## unsupported 8-cation-layer HfO₂ (110) slab cleaved from the cubic Fm-3m phase, with 2 H2O taken up on each face per 36 Å² cell
PBEsol on r2SCAN+rVV10 geometries results
remark: not checked against measurements; the film left that phase as it relaxed, and what it became depends on the search
slab energy in excess of the bulk crystal and free H₂O at 0 K, divided by the total area of both surfaces: -0.408 J m⁻²
energy with respect to the bulk monoclinic (P21/c) phase and isolated H₂O at 0 K: 89.0 meV per cation

## freestanding (101)-oriented ZrO₂ thin film 3 cation layers thick, cut from the ferroelectric orthorhombic Pca2_1 phase, polar axis c, bare, faces named by its polarization as cut
r2SCAN+rVV10 results
remark: not checked against measurements; the film left that phase as it relaxed, and what it became depends on the search
surface excess energy per unit area relative to the parent crystal, averaged over both sides: 1.800 J m⁻²
total energy relative to the bulk m-phase (P21/c): 1423.6 meV per cation
vacuum level of the positively polarized surface relative to the negatively polarized surface: 0.00 eV

## a free-standing (001) film of 2 cation layers cut from antipolar orthorhombic (Pbca) Hf0.5Zr0.5O2, indexed on a 10.0 × 5.2 × 5.1 Å cell, Hf and Zr in alternate planes, bare
HSE06 on r2SCAN+rVV10 geometries results
remark: not checked against measurements; the film left that phase as it relaxed, and what it became depends on the search
surface excess energy per unit area relative to the parent crystal, averaged over both sides: 1.303 J m⁻²
total energy relative to the bulk m-phase (P21/c): 1123.3 meV per cation
absolute electrostatic potential energy difference between the vacuum regions on either side of the slab: 0.70 eV